crystal; symmetry; method; remark; net magnetization [Bohr magnetons per atom]
Rb2AgNiF6; I4/mmm, No. 139; r2SCAN+U; -; 0.1
Sr2ThP2; R-3m, No. 166; PBE; -; 0.0
Fe9Ge3O16; R3m, No. 160; r2SCAN; the magnetic order is undecided; 1.0
Sr6Au2N3Cl; P-3m1; r2SCAN; -; 0.0
TiV2Cr; F-43m, No. 216; PBE; -; 0.0
YGa6; P4/nbm, No. 125; r2SCAN; -; 0.0
Cs4Al6O11; R-3m, No. 166; r2SCAN; -; 0.0
RbMo3S3; P63/m, No. 176; PBE; -; 0.0
CaGe2F6; Fdd2, No. 43; PBE; -; 0.0
BaRuCl6; R-3m, No. 166; r2SCAN+rVV10; -; 0.0
CsNiO2; Pna21, No. 33; r2SCAN+U; -; 0.0
HfMoSi; P-62m; r2SCAN; -; 0.2
Mg16NbAl12; I-43m, No. 217; r2SCAN; -; 0.0
Fe2O3(OH); C2/m, No. 12; r2SCAN+rVV10; -; 0.0
MgCoWCl7; C2/m; r2SCAN+U+rVV10; the magnetic order is undecided; 0.3
Ra4AcSbPo4; I4/m, No. 87; r2SCAN+rVV10; -; 0.0
GdNi4P2; P42/mnm, No. 136; r2SCAN+rVV10; -; 0.0
K2PdTe; P63/mmc, No. 194; PBE; -; 0.0
MgZnO2; I41/amd, No. 141; r2SCAN; -; 0.0
TiP2Se3S3; P-3, No. 147; r2SCAN; -; 0.0
Rb5KS3; Pnma; r2SCAN+rVV10; -; 0.0
L12 ScAl3; Pm-3m, No. 221; r2SCAN; -; 0.0
Cu2GaAlSe4; I-42m; r2SCAN+rVV10; -; 0.0
NaScTi2O6; Pmc21; r2SCAN; -; 0.0